a-GaZnO (Ga:Zn = 2:1), O atom (bonded to 1 Ga and 2 Zn at 1.81 to 2.04 Å), defect-free, quenched sample 7 | r²SCAN (remark: such values missed their lab check; a learned potential made the glass; the sign means little, as η is near 1) | ¹⁷O C_Q: 3.40 MHz | EFG tensor asymmetry: 0.94
clean (101̄0)-oriented GaN surface, surface N atom (bonded to 3 Ga, and to Al of the adsorbate; 0.2 Å above the adsorbate-free surface's top heavy atom; one of 2 alike) beside reacted AlMe2Cl (split into CH3AlCl (on Ga and N) and CH3 (on Ga)), coverage 1.01 per nm² | r2SCAN on r2SCAN+rVV10 geometries (remark: other products may be lower) | Bader charge on N in the ground state: -1.80 e | Bader charge on N in the core-hole state, including the charge of the hole: -1.45 e | spread of initial-state N 1s binding-energy shifts over like sites (maximum minus minimum): 0.24 eV
ordered Hf₀.₅Zr₀.₅O₂ (Pc), Sc–H complex (Sc(Hf)–Hᵢ), net spin 0 μB at charge 0 and 1 μB at charge -1 | r2SCAN + one-dimensional multiphonon theory with HSE06 coupling (remark: one charge is never the lowest (negative U); one charge would lose its carrier to a band; from an extrapolated curve; such values missed their lab check badly, and real capture can be far faster) | electron capture cross section by direct multiphonon emission at 300 K for the defect in charge state 0: 1.1e-18 cm²
amorphous In-Ga-Zn-O (In:Ga:Zn = 1:1:4), O atom (bonded to 4 Zn; 2.66 Å from the defect) at interstitial H (charge -1; as H on metal; nearest metals In at 1.8 Å, In at 2.1 Å, Zn at 2.2 Å, Zn at 2.4 Å and Zn at 3.2 Å) | LAK on r2SCAN geometries (remark: such values missed their lab check; a learned potential made the glass; usually not the lowest form at this charge) | ¹⁷O C_Q: 1.53 MHz
a 4-atom Mn cluster on bare C54-TiSi2(001), lowest form found, unreacted with the surface | PBEsol (remark: the same calculation in r2SCAN+rVV10 missed its lab check; rests on an intact structure that is metastable against reacting with the surface; its magnetic state differs between methods; the thin slab distorts; the surface is metastable, as it has a lower form) | binding energy per atom relative to isolated adatoms (positive = bound): 0.61 eV | energy required to detach a single atom from the cluster onto the bare surface as an isolated adatom: 0.58 eV | E_bind per atom, free-atom reference (positive = stable): 3.69 eV | dissociation energy into adsorbed 2-atom and 2-atom clusters: 0.74 eV
initially bare NiSi(010) surface (Pnma, shortest axis b) at an adsorbed S coverage of 3.5 nm⁻², 1.13 nm² cell | RPBE//r2SCAN+rVV10 (remark: a rebuilt layer, which a real surface needn't reach; the starting surface has a lower form) | electronic work function: 4.73 eV | Δφ vs. the unmodified surface: 0.19 eV
amorphous MgAl2O4, reaction Mg-O + HF → Mg-F + H-O of one molecule with one Mg-O bond, at one 1.96 Å bond picked for a low transition state, with the attacked Mg bonded to 5 O, and the leaving O to 2 Al and 1 Mg at angles of 109° and 133° to the bond, in the product | r2SCAN+rVV10 (remark: a learned potential made the glass; other bonds change too; the attacked bond doesn't fully break) | interatomic distance from the attacked Mg center to the leaving-group O: 2.14 Å | distance from the molecule-derived F to the attacked Mg site: 2.03 Å | d(F_molecule–H_transferred): 2.25 Å | leaving O–transferred H separation: 0.98 Å
bare Ge(100), with buckled dimers (p(2×2)), N atom (bonded to N and C, and to Ge of the surface) of intact adsorbed benzotriazole, coverage 0.78 per nm² | r2SCAN ΔSCF on r2SCAN+rVV10 geometries (remark: its lab check passed, but had no case like this; less sure, as electrons probably drifted into a level that the hole pulls down) | N 1s BE (vs. E_vac of the adsorbate-free surface, one-point calibration to experiment): 405.74 eV